Simulation summary

Task: estimate the r2SCAN ΔSCF on r2SCAN+rVV10 geometries result for a surface Al atom (bonded to 3 O, and to S of the adsorbate; 1.7 Å below the adsorbate-free surface's top heavy atom) beside reacted atomic S (turned into HOS (with OH from the slab, on Al)) on a-Al$_2$O$_3$ functionalized with OH at 7.2 groups/nm² (adsorption density 0.90 nm⁻²) (remark: its lab check passed, but had no case like this; one small patch, and a learned potential made the glass; the surface is metastable, as it has a lower form; its calibration, in a metal, may not carry over; other products may be lower).
Answer: Al 2p3/2 core ionization energy (relative to the vacuum level of the surface with no adsorbate, calibrated using one experimental peak) 79.64 eV